Calculated properties

GdCr2B6 (Immm) by GGA-PBE -> mean atomic volume 9.2 Å³ per atom